First-principles data

When a surface Rh atom (bonded to H and 9 Rh; level with the adsorbate-free surface's top heavy atom; one of 2 alike) beside reacted SiHCl3 (split into Cl2Si (on Rh), H (on Rh) and Cl (on Rh)) on bare Rh(111) (coverage 1.01 per nm²) is calculated with PBEsol ΔSCF on r2SCAN+rVV10 geometries (remark: its lab check passed, but had no case like this; other products may be lower), the core-level Rh 3d5/2 binding energy (from the Fermi level, calibrated to one measured line) is 306.72 eV and the core-level Rh 3d5/2 binding-energy shift (relative to the substrate's own line) is -0.50 eV.